First-principles data

Within HSE06, a substitutional indium dopant adjacent to a substitutional tin dopant in diamond cubic elemental silicon (charge 0, spin 1/2, about C3v symmetry, nucleus: Sn with 3 Si at 2.52 Å and 1 In at 2.80 Å, part of the defect and with the most spin) is found to have a Voronoi spin population of the atom of 0.263 electrons, an integrated s spin density inside the atomic PAW sphere of 0.009 electrons, a p-projected spin magnetization within the atom's PAW sphere of 0.164 electrons and an atomic d spin population ρ_d (PAW sphere) of 0.004 electrons.
Within DD-PBE0 on HSE06 geometries, an aluminum monovacancy adjacent to an oxygen monovacancy in theta-aluminium oxide (charge 0, spin 1/2, on the Al site with 4 O at a mean 1.77 Å and the O site with 3 Al at a mean 1.83 Å, about Cs symmetry, nucleus: Al with 4 O at 1.73 to 1.80 Å, 3.21 Å from the atom with the most spin) is found to have a Voronoi spin population of the atom of -0.001 electrons.
O on C's site next to a vacancy of Si in 3C-SiC [F-43m] (3C polytype, charge -1, spin 1/2, about Cs symmetry, nucleus: Si with 4 C at 1.88 to 1.89 Å, 4.63 Å from the atom with the most spin, mean of 2 alike) was studied in DD-PBE0 on HSE06 geometries, where its Voronoi spin population of the atom equals 0.005 electrons.
Within DD-PBE0 on HSE06 geometries, Be on Si's site in alpha-quartz SiO2 [P3221] (charge -1, spin 1/2, about C1 symmetry, nucleus: Si with 4 O at 1.61 to 1.63 Å, 3.51 Å from the atom with the most spin) is found to have a Voronoi spin population of the atom of 0.003 electrons.